Simulation summary

ordered Zr$_{0.5}$Ti$_{1.5}$VN$_{3}$ (Pmm2) by PET-MAD-S 1.6 (machine-learned potential) (remark: without LO-TO splitting) => maximum zone-center phonon frequency (no LO-TO splitting) 617 1/cm
InGa2N3 (C222) by DFT (PBEsol) (remark: without LO-TO splitting) => maximum zone-center phonon frequency (no LO-TO splitting) 646 1/cm
InAlO3 (R32), +2.25% uniaxial strain along [0001], other dimensions held by DFT (PBEsol) (remark: without LO-TO splitting) => maximum zone-center phonon frequency (no LO-TO splitting) 650 1/cm
ordered AlP$_{0.4}$As$_{0.6}$ (I-4m2) by DFT (PBEsol) (remark: without LO-TO splitting) => maximum zone-center phonon frequency (no LO-TO splitting) 444 1/cm
ZrRuN2 (R-3m), +3% uniaxial strain along [11-20] by SevenNet-0+D3(BJ) (machine-learned potential) (remark: without LO-TO splitting) => maximum zone-center phonon frequency (no LO-TO splitting) 389 1/cm
Al$_{3}$Mg (Cmmm) by MACE-MPA-0 (machine-learned potential) (remark: without LO-TO splitting) => maximum zone-center phonon frequency (no LO-TO splitting) 288 1/cm
diamond (C) by DFT (PBEsol) (remark: without LO-TO splitting) => maximum zone-center phonon frequency (no LO-TO splitting) 1307 1/cm [experimental value: highest zone-centre phonon 1332 cm⁻¹ (diamond, single crystal, Raman)]
Al$_{2}$InNAs$_{2}$ (I-4m2) by PET-OMat-S (machine-learned potential) (remark: without LO-TO splitting) => maximum zone-center phonon frequency (no LO-TO splitting) 434 1/cm
CoPtGeSi (P2$_{1}$/m) by PET-OMat-S (machine-learned potential) (remark: without LO-TO splitting) => maximum zone-center phonon frequency (no LO-TO splitting) 360 1/cm
Nowotny–Juza ZnLiN by PBEsol+D3 (remark: without LO-TO splitting) => maximum zone-center phonon frequency (no LO-TO splitting) 492 1/cm
NiTi$_{3}$Si$_{8}$ (Pm-3m) by DFT-LDA (remark: without LO-TO splitting) => maximum zone-center phonon frequency (no LO-TO splitting) 436 1/cm
ScGe$_{2}$TaO$_{6}$ (Fm-3m) by MACE-MPA-0 (machine-learned potential) (remark: without LO-TO splitting) => maximum zone-center phonon frequency (no LO-TO splitting) 864 1/cm